Simulation summary

- MgCd<sub>2</sub>Te<sub>3</sub> [Cmc2<sub>1</sub>, orthorhombic], on the lattice of MgHg2Te3: CAM-B3LYP (remark: without LO-TO splitting) top optical phonon 247 cm-1